Calculated properties

PBEsol+D3 gives trigonal CdZn5S6 (cadmium zinc sulfide) (space group #156) (+2% equibiaxial strain in (0001)) a hole eff. mass (directional harmonic avg.) of 0.540 m0.